First-principles data

Formula & Case & Method & Remark & FS segregation energy with the solute staying at the site exposed by cleavage, substitutional site in bulk Cu as zero (negative = bound) [eV] \\
\hline
Cl at the Σ13 (431)[-111] symmetric tilt grain boundary in fcc Cu & one solute atom per 0.98 nm² & DFT (r2SCAN) & not checked against measurements & -4.09 \\